Calculated properties

LAK on r2SCAN geometries run on amorphous In-Ga-Zn oxide (In:Ga:Zn = 2:1:2), H on metal at an O vacancy holding one H (charge -1; with two electrons trapped on metals) (remark: such values missed their lab check, which had only other elements; a learned potential made the glass; most sites may ionize in a larger cell; some sites aren't minima in HSE06; some sites include a lasting rearrangement of the glass; most sites are probably less stable than at charge +1) finished: avg. absolute ²H QCC (C_Q, 25 sites) = 0.064 MHz, minimum magnitude of the ²H quadrupolar coupling constant C_Q over 25 sites = 0.031 MHz, maximum magnitude of the ²H quadrupolar coupling constant C_Q over 25 sites = 0.105 MHz, standard deviation (1σ) of the magnitude of the ²H quadrupolar coupling constant C_Q over 25 sites = 0.019 MHz, magnitude of the ²H quadrupole coupling constant C_Q (e²qQ/h), mean of 4 sites bonded to 1 Ga and 1 Zn = 0.079 MHz, mean absolute value of C_Q(H-2) over the 5 sites bonded to 2 In = 0.060 MHz